1. LiSnP (space group P63mc): Meep, on r²SCAN+rVV10 with the gap of HSE06 polarization extinction ratio (PER) of the wire grid at 193 nm 14.9 dB, wire-grid polarizer transmittance at 193 nm 33 %